{"compound": "amorphous SiO2 functionalized with Si-CH3 at 4.1 groups per nm²", "system": "etch step (*O)3Si(CH3) + HCl(g) → (*O)3SiCl + CH4(g) (HCl replacing CH3), at the Si that starts bonded to O at 1.61, O at 1.64, O at 1.66 and C at 1.84 Å, whose 1.84 Å bond breaks, 1.45 nm² cell", "method": "HSE06-D3(BJ)//r2SCAN+rVV10", "remark": "r2SCAN+rVV10 missed its lab check on barriers; may include the release of crowding strain; one patch of a glass that a learned potential made; one site of one small amorphous model", "intrinsic activation barrier (referenced to the adsorbed reactants) [eV]": 2.27, "ETS (relative to separated reactants) [eV]": 1.87, "transition-state energy relative to the adsorbed products [eV]": 3.10}
{"compound": "β-Si3N4(0001) with 6.0 NH2 and 6.0 NH per nm²", "system": "reaction N-H* + N-SiH2(NHtBu)* → (N)2SiH2* + tBuNH2 (later ligand exchange; following N-H* + SiH2(NHtBu)2 → N-SiH2(NHtBu)* + tBuNH2; the grafted Si is bonded to one NH of the surface), 1.50 nm² cell", "method": "ωB97M-V//r2SCAN+rVV10", "remark": "r2SCAN+rVV10 missed its lab check on barriers", "Ea [eV]": 2.08, "barrier for the back reaction of the adsorbed products [eV]": 1.78}
{"compound": "Si(111) capped by a monolayer of H, one on each topmost Si", "system": "etch step (*Si)SiH3 + HCl(g) → *SiH + SiH3Cl(g) (HCl breaking the last Si-Si back bond), 1.15 nm² cell", "method": "r2SCAN+rVV10", "remark": "this method missed its lab check on barriers", "ΔE‡ relative to the adsorbed state [eV]": 1.35, "ETS relative to the separated reactants [eV]": 1.21, "ETS − E_products(ads) [eV]": 1.99, "overall energy barrier, desorption included (largest energy rise from any state to any later state) [eV]": 1.35}
{"compound": "otherwise H-terminated Si(001)-(2×1)", "system": "reaction CH3* + H* → CH4(g) (recombinative desorption) at the two atoms of one dimer (Ge-CH3 and Ge-H), 2.36 nm² cell", "method": "ωB97M-V//r2SCAN+rVV10 with a CCSD(T) cluster correction", "remark": "r2SCAN+rVV10 missed its lab check on barriers", "Ea [eV]": 2.74, "barrier for the back reaction of the adsorbed products [eV]": 1.67}
{"compound": "hydroxylated monoclinic HfO2(-111) with terminal OH, bridging OH and H2O densities of 2.3, 2.3 and 2.3 nm⁻², respectively", "system": "etch step HBr(g) → Br (on 1 Hf) + H (on 1 O) (HBr splitting its H-Br bond, starting over Hf and O), 1.31 nm² cell", "method": "r2SCAN+rVV10", "remark": "not checked against measurements; no saddle was found", "Ea from the initial state of the path [eV]": 0.00}
{"compound": "Ru(dmbd)(CO)2* on a-Al2O3 (7.2 OH per nm²), formed via Ru(dmbd)(CO)3 → Ru(dmbd)(CO)2* + CO", "system": "reaction Ru(dmbd)(CO)2* + H2 → Ru(dmbd)(CO)2(H2) (which leaves the surface), 1.11 nm² cell", "method": "HSE06-D3(BJ)//r2SCAN+rVV10", "remark": "not checked against measurements; one patch of a glass that a learned potential made; the slab has a lower form", "ΔE‡ (from the adsorbed state) [eV]": 0.75, "apparent activation energy relative to the separated reactants [eV]": 0.62, "ΔE, separated reactants → adsorbed products [eV]": 0.03, "ΔE, separated reactants → separated products [eV]": 0.85, "gaseous product desorption energy [eV]": 0.82}
{"compound": "bare (100) face of TiN", "system": "reaction H2 → H* + H* (with one H going to the surface's N), 1.16 nm² cell", "method": "RPBE//r2SCAN+rVV10", "remark": "r2SCAN+rVV10 missed its lab check on barriers; its electronic state is in doubt", "ΔE‡ (from the adsorbed state) [eV]": 0.94}
{"compound": "(NH2 + H)/AlN(10-10) at a coverage of one NH2 on each surface Al and one H on each surface N", "system": "reaction N-AlMeCl* + NH2 → N-AlCl(CH2)* + NH3 (hydrogen abstraction by a radical; following N-H* + AlMe2Cl → N-AlMeCl* + CH4; the grafted Al is bonded to one N and one NH2 of the surface), 0.93 nm² cell", "method": "RPBE//r2SCAN+rVV10", "remark": "not checked against measurements", "transition-state energy above the adsorbed reactants [eV]": 0.15, "energy of the transition state with respect to the infinitely separated reactants [eV]": 0.14, "transition-state energy relative to the adsorbed products [eV]": 0.66, "overall activation energy (maximum energy increase from any state to any later state, including desorption) [eV]": 0.15}